When HfCl4 adsorbed on a full inhibitor layer of aniline (bound by aniline → C6H6N* + ½ H2; 4.5 per nm²), less one molecule per cell, on bare TiN(100) (1.78 nm² cell) is calculated with transition-state theory on rev-vdW-DF2//r2SCAN+rVV10 (remark: not checked against measurements; with estimated vibrations), the log10 of the rate constant of molecular desorption in s⁻¹ (150 °C) is 12.4. We ran transition-state theory on optB88-vdW//r2SCAN+rVV10 on tetrakis(dimethylamido)hafnium adsorbed on a full inhibitor layer of butyltrihydroxysilane (bound by Si(nBu)(OH)3 → SiC4H11O3* + ½ H2; 5.4 per nm²), less one molecule per cell, on bare Cu(111) (1.48 nm² cell) (remark: not checked against measurements; the reference layer relaxed to a lower form; with estimated vibrations) and found that its log10 of the rate constant of molecular desorption in s⁻¹ (150 °C) is 10.8 and its log10 of the rate constant of molecular desorption in s⁻¹ (250 °C) is 12.4.